Crystal; Space group; Theory; DOS at the Fermi level (SOC included) [per eV per atom]; Cohesive energy Ec including the spin-orbit interaction [eV atom⁻¹]
FeNiPt; Cc; r²SCAN; 0.72; 4.96
MgRhIrSi; #216; r²SCAN; 0.33; 5.18